Calculated properties

## PtCo5Al6 (space group Cmmm, #65), pressure: 8 GPa
r2SCAN results
maximum distance from Co to its first-shell neighbors: 2.853 Å
volume change: -3.918 %

## FeCoB2 (space group Amm2, #38), under biaxial strain of +1% in the (100) plane
PBEsol results
maximum distance from Co to its first-shell neighbors: 2.123 Å
strain component in the direction normal to (100): -1.103 %

## C16Co3CrNO14 (space group P21/m), at 2 GPa
r2SCAN+rVV10 results
maximum distance from Co to its first-shell neighbors: 1.882 Å
volume change: -10.39 %

## Mn2Co3NiAu2N (space group Fmm2, #42), under biaxial strain of -0.75% in the (001) plane
r2SCAN results
maximum distance from Co to its first-shell neighbors: 2.014 Å
strain component in the direction normal to (001): 0.729 %

## CoNi4Cu3 (space group P2/m), +1% biaxial strain in the (001) plane
PBEsol results
maximum distance from Co to its first-shell neighbors: 2.501 Å
strain component in the direction normal to (001): -0.662 %

## Hf4Ru3Co (space group Pmmm, #47), under biaxial strain of +1% in the (001) plane
PBEsol results
maximum distance from Co to its first-shell neighbors: 2.785 Å
strain component in the direction normal to (001): -0.968 %

## FeCoPd4Ni5 (space group Cm), +1.5% biaxial strain in the (001) plane
PBEsol results
maximum distance from Co to its first-shell neighbors: 2.651 Å
strain component in the direction normal to (001): -1.474 %

## Ti3Co5 (space group Cmmm, #65), ε_[001] = -0.5%, uniaxial
PBEsol results
maximum distance from Co to its first-shell neighbors: 2.801 Å
strain averaged over the two transverse directions: 0.170 %

## Co3CuAl4 (space group P2/m, #10), ε_[001] = +1.2%, uniaxial
r2SCAN results
maximum distance from Co to its first-shell neighbors: 2.930 Å
strain averaged over the two transverse directions: -0.240 %

## Ru6Cu2IrCo6 (space group Cm), -1.6% uniaxial strain along [001]
r2SCAN results
remark: not the ground state
maximum distance from Co to its first-shell neighbors: 2.644 Å
strain averaged over the two transverse directions: 0.369 %

## ZrCoSi (space group Pnma, #62), under biaxial strain of -1.5% in the (100) plane
r2SCAN results
maximum distance from Co to its first-shell neighbors: 2.460 Å
strain component in the direction normal to (100): 1.061 %

## CoNiSi (space group Pnma, #62), pressure: 10 GPa
r2SCAN results
maximum distance from Co to its first-shell neighbors: 2.616 Å
volume change: -3.865 %